With r²SCAN+rVV10, we obtain for Ni2SbAs [P-6m2] a bulk modulus K of 141 GPa.
Calculations on eta-Cu3OTi3 with DFT (r2SCAN) yield a bulk modulus K of 167 GPa.